DFT results

4H-SiC (P63mc), Al on Si's site next to Si on C's site, 4H polytype, charge 0, spin 1/2, on the quasi-cubic site of C and the quasi-cubic site of Si, about C3v symmetry, nucleus: C with 3 Si at 1.85 to 1.87 Å and 1 Al at 1.93 Å, 3.14 Å from the atom with the most spin, mean of 3 alike by PBEsol on HSE06 geometries → isotropic ¹³C hyperfine coupling constant 17.4 MHz, ¹³C anisotropic hyperfine parameter b (A∥ = a + 2b) 5.83 MHz, net unpaired spin inside the atomic Voronoi polyhedron 0.060 electrons
carbon (Fd-3m), Sn_C-Vac_C complex, charge 0, spin 1, about D3d symmetry, nucleus: C with 4 C at 1.51 to 1.55 Å, 1.51 Å from the atom with the most spin, mean of 6 alike by DFT-HSE06 → isotropic ¹³C hyperfine coupling constant -4.86 MHz, ¹³C anisotropic hyperfine parameter b (A∥ = a + 2b) 0.43 MHz, net unpaired spin inside the atomic Voronoi polyhedron -0.001 electrons, l = 0 projected spin population in the atom's PAW sphere -0.001 electrons, p-orbital spin population in the atom's PAW sphere -0.004 electrons